Calculated properties

r2SCAN+rVV10 run on SiO2 (amorphous, 4.1 surface OH per nm²), O atom (in C3H9OSi; bonded to C and Si; accepting an H bond from O) of the adsorbed product of the step O-H* + SiMe3(OMe) → O-SiMe2(OMe)* + CH4, coverage 0.69 per nm² (remark: one small patch, and a learned potential made the glass; the surface is metastable, as it has a lower form; the product may have lower forms) finished: O–C bond length = 1.43 Å, O–Si bond length = 1.67 Å, H···A distance as acceptor A in O–H···A = 1.66 Å, perpendicular height above the outermost heavy atom of the adsorbate-free substrate = 0.1 Å